Calculated properties

Formula & Symmetry & System & Method & Remark & Result & experiment \\
\hline
K4H3Cl & Cmmm & neutral potassium-site vacancy (next to 1 Cl and 5 H), pure-element reservoirs, 48-atom supercell & r2SCAN+rVV10 & - & E_form 3.56 eV & - \\
V2MnPd6 (001) surface & C2/m & film 7.7 angstroms in thickness & LDA (VWN) & doubtful & net magnetic moment μ 0.38 μ_B/atom & - \\
Mn3Ga & Pm-3m & - & DFT (LDA) & - & DOS near E_F (about ±0.4 eV) 1.366 states/eV per atom; spin polarization near E_F 46.22 %; maximum local spin moment 1.295 μB; E_MAE (easy axis > 0) 0.000 meV atom⁻¹; K_MCA (> 0 for an easy axis) 0.000 MJ/m³; orbital magnetic moment of the most magnetic element 0.018 μB & Mn3Ga (D0_22, I4/mmm): ordered moment 3.29 μB (for Mn, 2b site, total magnitude, tilted 21 deg from c-axis, neutron diffraction), magnetic anisotropy constant 1 MJ/m³ (298 K) \\
NbPtPd4 & Cmmm & (100) surface, 5.9 Å film & DFT-r2SCAN & - & average nearest-neighbor distance ⟨d_NN⟩ 2.683 angstrom; separation of the film's two opposite outermost atomic planes 4.010 angstrom; shortest interatomic distance d_min 2.634 angstrom & - \\
Mg3ZnSe4 & I-42m & - & DFT (LDA) & - & calculated band gap 2.20 eV & - \\
Pd5AgSn3 (11-20) surface & P6_3/mcm & film 7.9 angstroms in thickness & HSE12s & - & DOS near E_F (about ±0.2 eV) 0.344 states/eV per atom & - \\
CoAgCu & C2/m & neutral cobalt-site vacancy, 36-atom supercell & BEEF-vdW & - & DOS near E_F (about ±0.4 eV) 0.757 states/eV per atom; spin polarization near E_F -55.23 %; total spin moment per cell 17.05 μB; maximum local spin moment 1.656 μB & - \\
CuH6N2Br & C2/c & Te substituting for Br, 16.7% Te & r2SCAN+D3(BJ) & - & total spin moment per cell 1 μB; maximum local spin moment 0.234 μB & - \\
Sc2PdCuAl4 & Amm2 & - & DFT-r2SCAN & - & a 6.662 angstrom; lattice parameter b 4.148 angstrom; c 9.699 angstrom & - \\
KLi2As & R-3m & selenium replacing arsenic, 1-in-16 replacement & DFT-r2SCAN & doubtful & total spin moment per cell 0.000 μB; maximum local spin moment 0.000 μB & - \\
SrAgGe3 & I4mm & - & DFT-r2SCAN & - & DOS near E_F (about ±0.4 eV) 0.275 states/eV per atom & - \\
YNbSi & P4/nmm & (100) surface, 9.9 Å film & DFT-r2SCAN & - & work function φ 3.66 eV & - \\